We ran r²SCAN+rVV10 on Pb4H8N2S2 (No. 15) and found that its average distance from the Pb site to its 2 nearest neighbors is 2.147 angstrom.